Calculated properties

wurtzite GaN [P63mc], Si on Ga's site next to a vacancy of N, net spin 1 μB at charge +3 and 0 μB at charge +2, in a metastable form at charge +3 by HISS + one-dimensional multiphonon theory with HSE06 coupling (remark: one charge is never the lowest (negative U); the pair isn't bound at some charges; the repulsion is overstated; depends on where the coupling is taken; such values missed their lab check badly, and real capture can be far faster) => direct MPE hole capture cross section at 300 K (initial charge +2) 1.8e-21 cm²
m-hafnium oxide, interstitial Au atom, total magnetic moment 0 μB for q = +3 and 1 μB for q = +2 by r2SCAN + one-dimensional multiphonon theory with HSE06 coupling (remark: one charge is never the lowest (negative U); from an extrapolated curve; other routes probably dominate; such values missed their lab check badly, and real capture can be far faster) => direct multiphonon electron capture cross-section at 300 K, charge state +3 1.1e-24 cm²
alpha-quartz silica, Zr incorporated on the Si sublattice, total magnetic moment 0 μB for q = 0 and 1 μB for q = -1 by DD-r2SCAN + one-dimensional multiphonon theory with HSE06 coupling (remark: the same atoms are lower as another defect; from an extrapolated curve; such values missed their lab check badly, and real capture can be far faster) => direct multiphonon electron capture cross-section at 300 K, charge state 0 4.9e-14 cm²
4H-SiC [P63mc], Mg on Si's site next to a vacancy of C, on the hexagonal site of C and the quasi-cubic site of Si, net spin 0 μB at charge 0 and 1 μB at charge -1 by HISS + one-dimensional multiphonon theory with HSE06 coupling (remark: from an extrapolated curve; such values missed their lab check badly, and real capture can be far faster) => direct multiphonon electron capture cross-section at 300 K, charge state 0 4.3e-16 cm²